Computed values

[r²SCAN on r²SCAN+rVV10 geometries] bare β-Si3N4(0001), surface Si atom (bonded to 3 N, and to N of the adsorbate; 0.2 Å below the adsorbate-free surface's top heavy atom; one of 3 alike) beside reacted Ti(NMe2)4 (split into C6H18N3Ti (on N and Si) and C2H6N (on Si)), coverage 0.67 per nm² (remark: the surface is metastable, as it has a lower form; other products may be lower): Bader charge of Si (ground state) = 3.05 e, Bader charge of Si (with the core hole, counting its charge) = 2.94 e, range of the initial-state Si 2p3/2 shifts over the like atoms (highest less lowest) = 0.16 eV
[r²SCAN] zircon-type HfSiO4, complex formed by a missing O atom and O-site N, charge state +3: Bader charge of Si (one atom 2.9 Å from the defect's centre) = 3.14 e, Bader charge of O (one atom 3.0 Å from the defect's centre) = -1.48 e, Bader charge of O (one atom 3.1 Å from the defect's centre) = -1.51 e, Bader charge of O (one atom 3.2 Å from the defect's centre) = -1.48 e, Bader charge of O (one atom 3.3 Å from the defect's centre) = -1.47 e, Bader charge of Si (mean over 2 atoms 3.5 Å from the defect's centre) = 3.17 e
[r²SCAN] 4H-SiC, interstitial Ir atom, 4H structure, net charge -1: Bader charge of Si (one atom 2.6 Å from the defect's centre) = 2.71 e, Bader charge of C (mean over 2 atoms 3.4 Å from the defect's centre) = -2.76 e, Bader charge of C (mean over 2 atoms 3.5 Å from the defect's centre) = -2.75 e, Bader charge of C (one atom 3.6 Å from the defect's centre) = -2.74 e, Bader charge of Si (mean over 2 atoms 3.7 Å from the defect's centre) = 2.77 e, Bader charge of C (mean over 2 atoms 3.9 Å from the defect's centre) = -2.75 e
[r²SCAN on r²SCAN+rVV10 geometries] Si(100)-(2×1):H,NH2 with one of each on every dimer and all NH2 along the same edge of the row, Si atom (bonded to 3 Cl and Si) of intact adsorbed Si2Cl6, adsorbed at an areal density of 0.85/nm²: Bader charge of Si (ground state) = 1.99 e, Bader charge of Si (with the core hole, counting its charge) = 1.38 e, adsorbate's gain of Bader electrons with the core hole (which overstates the charge transfer) = 0.10